At the DFT-r2SCAN level, CuAuZn4 [C2/m, monoclinic] shows a modulus of the gold nuclear quadrupole coupling e²Qq/h of 40.4 MHz and a highest pure quadrupole resonance frequency of gold of 21.6 MHz. According to DFT-r2SCAN, LaIrSn2 [Immm, orthorhombic] has a Vzz(Ir) of 14.5 ×10²¹ V/m², a η of the EFG at Ir of 0.97, a modulus of the iridium nuclear quadrupole coupling e²Qq/h of 286 MHz and a highest pure quadrupole resonance frequency of iridium of 164 MHz. At the DFT-r2SCAN level, Ag2AuIn [I-4m2, tetragonal] shows a Vzz(Au) of 1.79 ×10²¹ V/m², a η of the EFG at Au of 0.00, a modulus of the gold nuclear quadrupole coupling e²Qq/h of 23.7 MHz and a highest pure quadrupole resonance frequency of gold of 11.9 MHz. At the DFT-r2SCAN level, CuAg4Au4 [I4/mmm] shows a Vzz(Au) of 3.91 ×10²¹ V/m², a η of the EFG at Au of 0.07, a modulus of the gold nuclear quadrupole coupling e²Qq/h of 51.7 MHz and a highest pure quadrupole resonance frequency of gold of 25.9 MHz.